Computed values

formula	case	method	remark	energy of the initial state relative to the neutral passivated site alone and H2O in the gas [eV]	energy of the transition state relative to the neutral passivated site alone and H2O in the gas [eV]	energy of the final state relative to the neutral passivated site alone and H2O in the gas [eV]
Ge dangling bond backed by two Si and one Ge near the interface of SiO2 on relaxed Si0.5Ge0.5(001)	1.4 Å into the Si0.5Ge0.5 from interface 1, total charge 0, reaction: Ge-H + H2O → Ge-OH + H2	r2SCAN+rVV10	one path at one site in one model; not checked against measurements	-0.27	1.24	0.13